Computed values

r2SCAN run on NaLiGa2Te4 (I-4), (100) surface, 6.8 Å film finished: ionisation energy = 5.31 eV
HSEsol run on gallium selenide, 2D form finished: ionisation energy = 6.29 eV
HSE06 run on zinc-blende BP (F-43m), (110) surface, 16.0 Å film finished: ionisation energy = 5.99 eV
r2SCAN run on SrCaPCl (#123), (110) surface, 15.2 Å thick layer finished: ionisation energy = 3.41 eV
HSE06 run on wolframite-type magnesium tungstate (#13), (010) surface, 11.5 Å thick layer finished: ionisation energy = 8.13 eV
rSCAN run on HfSnS4 (C2/m), sheet, 3 layers finished: ionisation energy = 6.88 eV
PBEsol run on magnesium oxide, (001) surface, 12.6 Å thick layer finished: ionisation energy = 5.27 eV; vs measured: MgO (Fm-3m): ionisation energy 9.1 eV (UPS)
PBE run on Ga4TeSeS2, 2D form (remark: doubtful) finished: ionisation energy = 5.38 eV
PBE+D3(BJ) run on potassium fluoride (#225), (001) surface, 10.8 Å thick layer finished: ionisation energy = 5.96 eV; vs measured: KF (Fm-3m): ionisation energy 10.44 eV (photoelectric threshold)
PBE run on titanium orthosilicate (#31), (100) surface, 8.5 Å thick layer finished: ionisation energy = 6.21 eV
PBE run on Si2CGe (P3m1), (11-20) surface, 3.4 Å film finished: ionisation energy = 4.47 eV
r2SCAN run on LiBC (P63/mmc), (11-20) surface, 8.2 Å film finished: ionisation energy = 4.71 eV
PBE run on SnSi (#51), (100) surface, hydrogen-terminated film, 4.3 Å thick finished: ionisation energy = 4.18 eV
PBE run on zinc metagermanate ilmenite, (11-20) surface, 7.6 Å thick layer finished: ionisation energy = 7.24 eV
LDA run on rhombohedral antimony(III) telluride (#166), 2D form, 2-layer slab (remark: doubtful: the k-points may have missed a band edge, or a crossing of bands) finished: ionisation energy = 4.95 eV
PBE0@PBE run on SrCaF4 (#123), (101) surface, 12.9 Å thick layer finished: ionisation energy = 9.96 eV